{"formula": "Be₄Au₃Pd₂Rh", "sg": "Amm2", "xc": "DFT-r2SCAN", "formation enthalpy [eV/atom]": -0.37}
{"formula": "Mn₇Ag₈PoF₄₈", "sg": "P1", "xc": "DFT-r2SCAN", "formation enthalpy [eV/atom]": -2.13}
{"formula": "Ra₄GeTe₂", "sg": "I-42d", "xc": "r2SCAN+rVV10", "formation enthalpy [eV/atom]": -1.33}
{"formula": "Zr₇AuSr₁₆O₃₂", "sg": "P-1", "xc": "r2SCAN0", "formation enthalpy [eV/atom]": -3.21}
{"formula": "BaLiTeF", "sg": "P4/nmm", "xc": "r2SCAN+rVV10", "formation enthalpy [eV/atom]": -2.61}
{"formula": "Ba2HfNb4O9", "sg": "P4/mmm", "xc": "DFT-r2SCAN", "formation enthalpy [eV/atom]": -2.97}
{"formula": "trirutile VTa₂O₆", "xc": "r2SCANh", "formation enthalpy [eV/atom]": -3.05}
{"formula": "Mn₃CuO₇", "sg": "P-1", "xc": "r2SCAN+U", "formation enthalpy [eV/atom]": -1.62}
{"formula": "pyrite-type PdAs₂", "xc": "DFT-r2SCAN", "formation enthalpy [eV/atom]": -0.34}
{"formula": "AuCu₅La₂Ba₂", "sg": "P-3m1", "xc": "DFT-r2SCAN", "formation enthalpy [eV/atom]": -0.26}
{"formula": "InPt", "sg": "P2₁3", "case": "no spin", "xc": "DFT-r2SCAN", "formation enthalpy [eV/atom]": -0.53}
{"formula": "half-Heusler GaPtTa", "xc": "DFT-r2SCAN", "formation enthalpy [eV/atom]": -0.69}
{"formula": "LuZrN2", "sg": "R-3m", "xc": "DFT-r2SCAN", "formation enthalpy [eV/atom]": -2.02}
{"formula": "Co₆Ge₂B", "sg": "Amm2", "xc": "DFT-r2SCAN", "formation enthalpy [eV/atom]": -0.03}
{"formula": "GaRuCoV", "sg": "F-43m", "xc": "DFT-r2SCAN", "formation enthalpy [eV/atom]": -0.38}
{"formula": "InLuBa₂Te₅", "sg": "Cmc2₁", "xc": "r2SCAN+rVV10", "formation enthalpy [eV/atom]": -1.53}